Computed values

We ran vdW-DF-C09 on Li2SbVO6 in R-3 and found that its mean electron effective mass is 1.02 electron masses.

When NaLiS2 in P63/mmc (+2.25% biaxial strain in the (0001) plane, other dimensions held) is calculated with DFT (PBE), the mean electron effective mass is 0.40 electron masses.

We ran DFT (PBEsol) on GeSi2N4 in P21/m, monoclinic (biaxially strained by +2% in the (001) plane, cell otherwise fixed) and found that its mean electron effective mass is 0.41 electron masses.

We ran DFT (PBEsol) on Nb2TaAsO10 in Pm, monoclinic (under 12 GPa pressure) and found that its mean electron effective mass is 0.77 electron masses.

We ran PBE+D3(BJ) on Hf2S3Se in P-3m1, trigonal and found that its mean electron effective mass is 0.54 electron masses.

We ran DFT (PBEsol) on Si5GeN8 in Cc, monoclinic (-2.4% [100] uniaxial strain, lateral dimensions fixed) and found that its mean electron effective mass is 0.53 electron masses.

We ran rev-vdW-DF2 on paraelectric antimony sulfoiodide and found that its mean electron effective mass is 0.33 electron masses.

We ran DFT (PBEsol) on Ti3HfO8 in C222, orthorhombic and found that its mean electron effective mass is 0.66 electron masses.

When TeSe2 in P43212, tetragonal (ε_biax = +2% in the (110) plane) is calculated with DFT (PBEsol), the mean electron effective mass is 0.25 electron masses.

We ran DFT (PBE) on Ge3Si7 in Cm, monoclinic (remark: doubtful) and found that its mean electron effective mass is 0.27 electron masses.

We ran r2SCAN meta-GGA on YScInN3 in P3m1 (-1% uniaxial strain along [0001]) and found that its mean electron effective mass is 0.50 electron masses.

We ran rev-vdW-DF2 on TlBiRbCsCl6 in F-43m, cubic and found that its mean electron effective mass is 0.29 electron masses.